Calculations on a fluorine dopant on an oxygen site complexed with a strontium dopant on a hafnium site in ferroelectric orthorhombic HfO<sub>2</sub> with HSE06 yield a spin magnetic moment in the -1 charge state of 0 μB and a spin magnetic moment in the -3 charge state of 0 μB.